Calculated properties

compound, symmetry, theory, remark, formation enthalpy [eV/atom]
V6PdPt, Pm-3, SevenNet-l3i5 (machine-learned potential), -, -0.28
TaPt6Sb, P4/mmm, DFT-HSE06, -, -0.56
CsRbHg4As2, Pmm2, DFT-PBEsol, -, -0.13
ordered WSe0.25Te1.75, P3m1, r2SCAN+rVV10, -, -0.13
PtPdGeSi, Pm, SevenNet-0 (machine-learned potential), -, -0.56
RuCo6Ni, P4/mmm, SOGGA, -, 0.09
BaCdSn2O6, R32, DFT-PBEsol, -, -1.86
C4H3As3, Pc, r2SCAN+D4, -, 0.55
FePt12In3, P4/mmm, DFT-HSE06, doubtful: it includes the strain energy of another functional's geometry, -0.51
UPt2In, Fm-3m, DFT-HSE06, not the ground state; doubtful: it includes the strain energy of another functional's geometry, -0.81
Ca5Al4Sn, P4/mmm, DFT (LDA), doubtful: it includes the strain energy of another functional's geometry, -0.30
TaSnTeS2Se, Cm, rVV10, -, -0.55
InPd4BiSb2, P1, DFT-r2SCAN, -, -0.44
ordered Ba3Hf0.5Zr1.5O7, Amm2, MACE-MPA-0+D3(BJ) (machine-learned potential), -, -3.39
SrCaO4, C2, AM05, -, -2.15
LuTaO4, I41/amd, DFT-HSE06, -, -3.25